Simulation summary

Calculations on C12H10Cl2CuN2O5 (space group P-1) with r2SCAN+rVV10 yield an electron density-of-states effective mass of 12 m_e, an effective density of states for electrons at T = 300 K of 1e+21 cm^-3, an energy difference from the first conduction band to the next with the same spin of 0.03 eV, an energy separation to the opposite-spin conduction band minimum of 0.32 eV, a DOS effective mass m*_DOS (holes) of 11 m_e and an effective valence band density of states (300 K) of 8.7e+20 cm^-3.